Calculated properties

When neutral V_{Zr} (site 1 of 3) in orthorhombic Zr5Ru6Al (#71) (24-atom supercell) is calculated with hybrid DFT (HSE06), the density of states N(E) averaged over approximately E_F ± 0.4 eV is 0.384 states/eV per atom. When the (001) facet of monoclinic gallium vanadate (#12) (d_slab = 18.6 Å) is calculated with r²SCAN+D3(BJ)-ATM, the theoretical E_gap is 2.42 eV. When the (010) facet of orthorhombic Ti6MoCo5 (#65) (d_slab = 6.3 Å) is calculated with vdW-DF-C09 (remark: doubtful), the density of states N(E) averaged over approximately E_F ± 0.2 eV is 0.762 states/eV per atom. We ran vdW-DF on a vanadium atom occupying a scandium lattice site (site 1 of 2) in rhombohedral Y3ScO6 (#148) (substitution level 1/4) and found that its net μ_spin per cell is 2 μB and its maximum local spin moment is 1.765 μB. When Zn5Se2Te3 (Imm2) is calculated with rMS-RPBEl (remark: doubtful: it includes the strain energy of another functional's geometry), the ΔE_f is -0.49 eV atom⁻¹. We ran rVV10 on S_{Se} (site 3 of 3) in trigonal SbSe (#164) (substitution level 1/24) and found that its theoretical energy gap between occupied and unoccupied states is 0.000 eV. When a (010)-oriented film of CsRbTlBi (film thickness ~9 Å, plane indexed on the ordered lattice, Na replacing the outermost Rb atoms) is calculated with HISS+SOC, the ionisation energy is 2.07 eV. We ran PET-OMAD-S (machine-learned potential) on Al5P3Sb2 (Imm2) and found that its VRH shear modulus G is 35.81 GPa, its Hill-averaged Young's modulus is 91.30 GPa, its Poisson's ratio (Voigt–Reuss–Hill average) is 0.275, its H_V (empirical estimate) is 5.407 GPa, its longitudinal acoustic velocity (polycrystalline average) is 5.882 km/s and its S-wave velocity of the polycrystalline material is 3.278 km/s. When I_{S} (site 2 of 3) in gamma-lithium thiophosphate (substitution level 1/16) is calculated with MACE-MPA-0 (machine-learned potential), the substitution energy E_sub is 0.90 eV. We ran PET-MAD-S 1.6 (machine-learned potential) on the (10-11) facet of trigonal Mg2YAs2 (#164) (d_slab = 13.1 Å) and found that its surface energy σ is 0.65 J m-2. When a neutral Sn-on-S antisite (site 4 of 4) in TiSnPt2S8 (P2/m) (24-atom cell) is calculated with rVV10 (remark: doubtful), the net μ_spin per cell is 0.296 μB and the maximum local spin moment is 0.116 μB. We ran DFT (r2SCAN) on neutral Nb_{Fe} in cubic LiNbFeSn (#216) (32-atom supercell) (remark: doubtful) and found that its average outward movement of the atoms coordinating the defect site is 0.083 Å and its maximum displacement of a host atom from its unrelaxed position is 0.091 Å. When monoclinic ZnInGeAs3 (#8) is calculated with MACE-MPA-0 (machine-learned potential), the min. optical phonon freq. at Γ (imag. as negative) is 59.45 cm-1. When orthorhombic TiCo6Al5 (#65) is calculated with DFT-PBEsol, the mean atomic volume is 11.5 Å³ per atom. When the (010) surface of Ni7In3 (C2/m) (5.7 Å film) is calculated with BLYP (remark: doubtful: it includes the strain energy of another functional's geometry), the surface energy σ is 1.01 J m-2. We ran DFT (LDA) on Cu_{Cd} in cubic Rb2MgCdF6 (#225) (substitution level 1/4) (remark: doubtful) and found that its theoretical largest gap near E_F is 2.240 eV. We ran r²SCAN+rVV10 on neutral S_{Pb} in orthorhombic MgPb2S3 (#71) (30 atoms per supercell, pure elements as reference) and found that its formation energy E_f is 3.54 eV. We ran DFT (LDA) on Mn_{Pt} in fluorite-type PtIn2 (substitution level 1/8) (remark: doubtful: it includes the strain energy of another functional's geometry) and found that its substitution energy E_sub is 2.86 eV. When monoclinic Cu5Pd3Sn3 (#8) is calculated with HLE17, the theoretical E_gap is 0.00 eV. We ran AM05 on the (100) facet of tetragonal HgZn2SSe2 (#119) (d_slab = 8.0 Å) and found that its ionisation energy is 5.32 eV. In the lab, Pb3O4 (P42/mbc) shows a band gap of 2.1 eV (diffuse reflectance spectroscopy). We ran hybrid DFT (HSE06) on orthorhombic lead(II,IV) oxide (#55) and found that its theoretical largest gap near E_F is 1.879 eV and its theoretical energy gap between occupied and unoccupied states is 1.879 eV. We ran hybrid DFT (HSE06) on Cu_{Cd} (site 1 of 3) in trigonal Mg2Cd3ZnS6 (#156) (substitution level 1/12) (remark: doubtful: it includes the strain energy of another functional's geometry) and found that its substitution energy E_sub is 1.97 eV. When the (100) facet of monoclinic Ta4W3Mo4 (#12) (d_slab = 14.3 Å) is calculated with DFT (r2SCAN), the E_vac − E_F is 3.85 eV. When monoclinic Hg3Mg6Se4S2Te3 (#8) is calculated with hybrid DFT (HSE06), the direction-averaged hole mass m_h (harmonic mean) is 0.269 m_e and the mixing energy relative to HgMg2Se2Te and HgMg2S2Te in the P3m1 structure is 0.130 meV/atom.